Calculated properties

Interstitial Na (Naᵢ) diffusion in RuSi (space group Pm3̄m) was studied in optB86b-vdW on r²SCAN geometries (remark: not checked against measurements), where its migration barrier in all three dimensions equals 2.94 eV and its solution energy at the highest saddle point, relative to bulk Na equals 10.03 eV.
Within B2GP-PLYP-D3(BJ)//ωB97X-D3(BJ), the gas-phase dissociation BMe2Ph → BMePh + CH3 (remark: not checked against measurements) is found to have a 0 K bond dissociation energy of 4.33 eV.
Within HSE06-D3(BJ)//r²SCAN+rVV10, the reaction O-H* + ZrCp(NMe2)3 → O-Zr(C5H5)(NMe2)2* + HNMe2 (first ligand exchange) on hydroxylated beta-Ga₂O₃ (010) surface with 5.8 terminal and 5.8 bridging OH groups per square nanometre (A = 1.37 nm² per surface cell) (remark: r2SCAN+rVV10 missed its lab check on barriers; a barrierless path may exist; a lower path may exist) is found to have an activation barrier relative to the adsorbed state of 0.27 eV, an energy of the transition state above the separated reactants of -1.01 eV and a barrier for the back reaction of the adsorbed products of 0.65 eV.
an additional C atom in a-Mo₂C (one supercell, lowest-energy site, neighbors Mo 2.12, Mo 2.13, Mo 2.17, Mo 2.19, Mo 2.26, Mo 2.34 Å) was studied in r2SCAN meta-GGA (remark: a most stable site has a host atom moved to another place, and a lower one may have been missed; a learned potential made the glass), where its C Bader charge equals -1.35 e, its approximate partial volume of C equals 2.9 Å³ and its maximum host-atom displacement d_max (found for carbon) equals 2.43 angstrom.
Within r2SCAN meta-GGA, Fe on N's site in VN (space group P-6m2) (rich limits set by the pure elements or spontaneous vacancies, ignoring other compounds) (remark: not checked against measurements) is found to have a dissolution energy of Fe from bulk Fe (V-rich) of 5.86 eV and a dissolution energy of Fe from bulk Fe (N-rich) of 8.57 eV.
SiH₃(NiPr₂)/(2×1)-O/W(110) with half a monolayer of threefold-site O (adsorbed as the whole molecule, 0.88 per square nanometre) was studied in r²SCAN+rVV10 (remark: at best metastable, as a reacted form is lower in r2SCAN+rVV10), where its shortest bond length between an H atom of the adsorbate and an W atom of the surface equals 1.91 angstrom, its largest Si-H bond length change upon adsorption equals 0.111 angstrom and its largest Si-N bond length change upon adsorption equals -0.020 angstrom.
Within optB88-vdW on rev-vdW-DF2 geometries, an ordered monolayer of the carboxylic acid C5H10O2 (R-COOH → RCOO* + H*, R = butyl, H* on a surface anion) on bare tetragonal SrTiO3(001), TiO2-ended (4.95 molecules per nm², 3 per cell) (remark: this kind of calculation missed its lab check; such changes were mostly too negative) is found to have a work function change upon coating (vacuum level shift, no band bending) of -0.70 eV.
Na interstitial in a-Ru₇₀Ta₃₀ (largest interstitial voids as initial sites, relaxed, arithmetic mean over sites) was studied in PBEsol on r²SCAN geometries (remark: the same calculation in r2SCAN missed its lab check; a learned potential made the glass; some hops end in hardly any well; a lower path may be missing; single hops understate the barrier to diffusion), where its minimum single-hop barrier equals 1.90 eV.
Within r²SCAN+rVV10, a Si atom (in C6H12NSi2; bonded to N and 3 C; one of 2 alike) of reacted SiMe3(NHSiMe3) (split into C6H12NSi2 (on Ti) and 7 × H (on Ti)) on bare Ti(0001) (coverage 0.84 per nm²) (remark: other products may be lower) is found to have a bond length d(Si-N) of 1.78 angstrom, a minimum Si–C bond length of 1.83 angstrom, a largest bond length d(Si–C) of 1.88 angstrom and a height relative to the topmost heavy atom of the surface before adsorption of 2.7 angstrom.
Within HISS, a near-interface Ga vacancy, SiO₂ on the polar faces of GaN (6.0 Å from interface 1 on the GaN side, GaN (0001) (Ga face) meets SiO₂, 4 N bonded site, EF − E_VBM(GaN) = 0, elemental reference α-Ga) (remark: one site in one model; not converged with the cell's size; an unsure charge correction; a hybrid's energy for a metal is a doubtful reference; not checked against measurements) is found to have an E_form(q = -2) of 11.94 eV and an E_form(q = -3) of 14.56 eV.
One impact of a neutral 25 eV Ar atom on β-Si₃N₄(0001) surface with 6.0 OH/nm² and 6.0 NH/nm² (incident along the surface normal, path 1.51 Å from H at 1.1 Å above the top and 0.44 Å from H at 0.5 Å above the top, substrate at 0 K, depths relative to the highest host atom, positive downward) was studied in r²SCAN molecular dynamics (remark: one trajectory, not a mean), where its net potential-energy increase ΔEp after 39.9 fs equals 13.33 eV, its net potential-energy increase ΔEp after 59.6 fs equals 16.05 eV, its net potential-energy increase ΔEp after 94 fs equals 12.81 eV, its net potential-energy increase ΔEp after 122.6 fs equals 8.21 eV, its net potential-energy increase ΔEp after 149.9 fs equals 7.19 eV and its net potential-energy increase ΔEp after 177.1 fs equals 6.32 eV.
The band of the antisymmetric Si-C stretch of CH3 bonded to Si (mixed with the rock of CH3 bonded to Si; 3 modes per cell) on α-cristobalite SiO₂(101) with a trimethylsiloxy grafting density of 2.4 nm⁻² and 2.4 OH groups per nm² (in-plane cell area of 1.6 nm²) was studied in DFT (PBEsol) (remark: such values missed their lab check in r2SCAN+rVV10; one of several forms of this termination; less sure, as it couples to atoms that were held), where its intensity-weighted mean harmonic frequency equals 671 cm^-1.
Within LC-ωPBE-D3(BJ)/SMD//B3LYP-D4 with no outer waters, [VO(H₂O)₅]²⁺ + H₃SiO₄⁻ = [VO(H₃SiO₄)(H₂O)₄]⁺ + H₂O (aqueous) (ligand, in any protonation state: silicate) (remark: the same calculation in ωB97M-V/SMD missed its lab check; the method's mean absolute error on like measurements is 10.4 log units) is found to have a common logarithm of the equilibrium binding constant at 25 °C of 17.6.
The etch step (*Si)SiF3 + *Ge-F → *Si-*Ge + SiF4(g), where the two that stay were already bonded before the step (SiF4 leaving, with a neighbour's F; once the site has reacted with 2 F2) on F-covered Si₀.₅Ge₀.₅(100) surface (2×1, 1 F on each dimer atom) (cleaving the 2.33 Å bond of the Si initially bound to F (1.56, 1.58, 1.60 Å) and a second Si (2.33 Å), 1.22 nm² slab cell) was studied in r²SCAN+rVV10 (remark: this method missed its lab check on barriers; one random arrangement of the alloy), where its energy barrier equals 0.98 eV.
Interstitial Cl in TaB2 (space group P6/mmm) (most stable site, Cl next to 1 B, Cl taken from HCl with release of H2) was studied in r²SCAN+rVV10 on rescaled r²SCAN geometries (remark: not checked against measurements; the real crystal is probably full of vacancies, unlike this ideal one; the small cell strains the interstitial, raising its energy), where its E_sol (no ZPE) equals 12.00 eV and its dissolution energy with r2SCAN zero-point correction equals 12.04 eV.
the exchange reaction ReF₆(g) + BH₃(g) → ReHF₅(g) + BH₂F(g) was studied in transition-state theory with Eckart tunneling on CCSD(T)//ωB97X-D3(BJ) (remark: not checked against measurements; strong spin-orbit coupling is left out; its basis overbinds saddles with such heavy atoms, so the barrier is probably too low), where its common logarithm of the high-pressure limiting rate coefficient in cm³ molecule⁻¹ s⁻¹ at 100 °C equals -17.3, its common logarithm of the high-pressure limiting rate coefficient in cm³ molecule⁻¹ s⁻¹ at 200 °C equals -16.3, its common logarithm of the high-pressure limiting rate coefficient in cm³ molecule⁻¹ s⁻¹ at 300 °C equals -15.6 and its common logarithm of the high-pressure limiting rate coefficient in cm³ molecule⁻¹ s⁻¹ at 400 °C equals -15.1.
An O atom (neighbours Ga at 1.85 Å (which has 4 O), Ga at 1.86 Å (4 O), Zn at 2.03 Å (4 O); 3.43 Å from the defect) at an O vacancy (charge 0; the missing O was bonded to 1 In, 1 Ga and 1 Zn; nearest metals In at 1.3 Å, Ga at 1.7 Å, Zn at 3.2 Å, In at 3.4 Å and Zn at 3.5 Å) in amorphous InGaZnO_x (In/Ga/Zn molar ratio 1/2/1) was studied in r²SCAN ΔSCF (remark: not checked against measurements; a learned potential made the glass; includes a lasting rearrangement of the glass), where its EB(O 1s) − ⟨EB(O 1s, defect-free film)⟩ equals 0.20 eV.
Within r²SCAN ΔSCF on r²SCAN+rVV10 geometries, a C atom (bonded to 2 H, O and C) of intact adsorbed EtOH on hydroxylated α-Al2O3(0001), with 5.1 terminal OH and 5.1 bridging OH per nm² (coverage 0.73 per nm²) (remark: not checked against measurements; a bond of the surface opens) is found to have a ΔBE C 1s vs. C bonded to 2 H, O and C in EtOH(g) of 0.99 eV, an initial-state part of the C 1s shift (relative to C bonded to 2 H, O and C in gaseous EtOH) of 2.02 eV and a final-state (screening) part of the C 1s shift (relative to C bonded to 2 H, O and C in gaseous EtOH) of -1.03 eV.
Within LAK on r²SCAN geometries, an In atom (bonded to 6 O; to 5 O without the defect; 3.97 Å from the defect) at interstitial H (charge +1; as a hydroxyl; nearest metals In at 2.5 Å, In at 2.6 Å, In at 2.8 Å, Ga at 2.8 Å and In at 3.1 Å) in amorphous In-Ga-O with In:Ga = 2:1 (remark: such values missed their lab check, which had only other elements; a learned potential made the glass) is found to have a ¹¹⁵In C_Q of 319 MHz.
Within harmonic transition-state theory on RPBE//rev-vdW-DF2, the reaction Ru(cymene)(tmm)* → Ru(cyclo[C(CH(CH3)2)CHCHC(CH2)CHCH])(tmm)* + H* on Ru(0001) precovered with 1.9 tmm per nm² (1.59 nm² cell, cymene: p-cymene, tmm: trimethylenemethane) (remark: the barrier may be too high, as the path starts above the reactants' lowest state; any barrier to entering the layer is left out; may be too fast, as any rise to the separated fragments isn't counted) is found to have a log10 of the probability of reaction per impinging gas molecule at 300 °C, provided the layer does not block it of -35.3.
Cleavage through a sheet of S on Rh sites in the (111) plane of Rh (space group Fm3̄m) (1 S per 4 primitive in-plane unit cells (planar density 4.0 × 10¹⁴ cm⁻²), electrically neutral cell, fracture plane between layers initially 2.19 Å apart) was studied in RPBE on rescaled r²SCAN geometries (remark: not checked against measurements; may be of another magnetic state), where its W_sep(with S) − W_sep(pure) per S atom for rigid cleavage equals -1.48 eV, its maximum traction under rigid separation (estimated at the r2SCAN peak-traction opening) equals 22.8 GPa and its relative change in maximum cleavage stress with respect to the pristine crystal, estimated at the separation where the r²SCAN traction peaks equals -23.6 %.
Within HSE06 at r²SCAN's lattice, Ti on the Hf site paired with a H interstitial defect in polar orthorhombic HfO₂ (space group Pca2₁) (defect charge -3, C1 point symmetry) is found to have a mean separation of the defect's hydrogen atom from 2 neighbouring hafnium atoms of 1.957 angstrom.
Sc diffusion by exchange with a vacancy in Ta₂N (space group P3̄1m) (substitutional on the Ta site, paired with V_Ta) was studied in r2SCAN meta-GGA, where its scandium Bader net charge in the minimum-energy state equals 1.50 e, its Sc magnetic moment in the lowest-energy configuration equals 0 μ_B, its ΔV_rel (ground state) equals -2.6 Å³ and its minimum Sc-N distance in the ground state equals 2.19 angstrom.
Nb on Zr's site next to a vacancy of O in monoclinic ZrO2 (space group P21/c) (charge +2, spin 1/2, on the O site with 3 Zr at a mean 2.09 Å, about C1 symmetry, nucleus: O with 1 Nb at 2.00 Å and 3 Zr at 2.19 to 2.32 Å, 2.0 Å from the atom with the most spin) was studied in HSE06 hybrid DFT, where its l = 1 component of the spin population in the atom's PAW sphere equals 0.010 electrons.
Sr on Mg's site in MgZn7Se8 (space group F-43m) (an ordered alloy) was studied in DD-RSH-CAM, where its nearest-neighbour Sr–Se distance, charge state +2 equals 2.86 angstrom, its displacement of Sr from the lattice site in charge state +2 equals 1.78 angstrom, its nearest-neighbour Sr–Se distance, charge state 0 equals 2.83 angstrom and its displacement of Sr from the lattice site in charge state 0 equals 0.04 angstrom.
C on N's site next to a vacancy of N in Si2N2O (space group Cmc21) (in its lowest form at each charge) was studied in r2SCAN meta-GGA (remark: the supercell may bias an open shell's anisotropy; not checked against measurements), where its strain derivative of the defect formation energy, dE_f/dε, for biaxial tension in the (001) plane, q = -1, EF at the VBM equals 88 meV/% and its strain coefficient of the formation energy for uniaxial stress along [100], tension positive, charge state q = -1, EF = VBM equals -5 meV/%.
Within r²SCAN+rVV10//rev-vdW-DF2, Al(Me-amd)(CH₃)₂ adsorbed on RuAl(100) with Al termination (Me-amd: N,N'-dimethylacetamidinate) (remark: the same calculation in rev-vdW-DF2 missed its lab check on binding energies) is found to have a harmonic-oscillator adsorption free energy at 10 Pa, 200 °C of -0.12 eV and a harmonic-oscillator adsorption free energy at 10 Pa, 300 °C of 0.25 eV.
the ALD surface step MoI₄* + Zn* → MoI₃* + ZnI* on Mo(110) with 14.3 nm⁻² of preadsorbed Zn (in-plane cell area 1.12 nm²) was studied in optB88-vdW//rev-vdW-DF2 (remark: the same calculation in rev-vdW-DF2 missed its lab check on clean surfaces' barriers; the path's real top is probably higher; only an estimate, as no saddle converged), where its activation barrier with respect to the separately adsorbed reactants equals 0.33 eV.
Within DD-r²SCAN, Bi on Si's site next to interstitial Si in diamond cubic Si (space group Fd-3m) (net spin 1 μB at charge 0 and 0 μB at charge -1) (remark: it has rearranged away from the named sites; such values missed their lab check) is found to have a vertical emission energy for radiative capture of an electron by the defect in charge state 0 of 0.21 eV, a vertical excitation energy from the defect level to the CBM, initial charge state -1 of 0.28 eV, a classical (Franck-Condon) emission energy for radiative hole capture at charge -1 of 0.87 eV and a vertical photoionisation energy for hole release from charge state 0 of 0.94 eV.
diffusion of the pair of substitutional C and a vacancy on Si sites along the (112)[1-10] symmetric tilt grain boundary in C11b WSi2 was studied in DFT (PBEsol) (remark: not checked against measurements), where its migration barrier along [11̄0] equals 3.81 eV, its migration barrier along [111̄] equals 2.71 eV, its lowest-direction migration energy relative to bulk equals 0.79 eV and its migration barrier in the easiest direction minus the bulk's, plus the segregation energy equals -2.90 eV.
Within HSE06 hybrid DFT, Ti on the Si site paired with a N interstitial defect in 4H-SiC (4H polytype, charge +2, spin 1/2, on the quasi-cubic site of Si, about Cs symmetry, nucleus: Si with 4 C at 1.84 to 1.90 Å, 2.69 Å from the atom with the most spin, mean of 2 alike) (remark: the isotropic part lacks core polarization) is found to have a smallest-magnitude principal value of the ²⁹Si hyperfine tensor of -43.2 MHz, a ²⁹Si A-tensor principal component of second-largest magnitude of -43.7 MHz and a ²⁹Si principal hyperfine coupling constant of largest magnitude of -85.9 MHz.
Within r2SCAN meta-GGA, P63mc 4H-SiC with 2.78% Pb occupancy of the C sublattice (1.3×10²¹ cm⁻³) (periodic array of neutral dopants, site beside 4 Si (hexagonal), at the undoped r2SCAN lattice, a competing form, moved to the site beside 4 Si (quasi-cubic), site symmetry 3m) (remark: not checked against measurements) is found to have an E_rel vs. the preferred configuration of 3m site symmetry of 0.06 eV, an average distance from Pb to its nearest neighbors of 2.293 angstrom, a smallest interatomic separation between Pb and its nearest neighbors (NN) of 2.292 angstrom, a longest Pb nearest-neighbor bond length of 2.293 angstrom and a shift of Pb away from its nominal lattice site of 0.07 angstrom.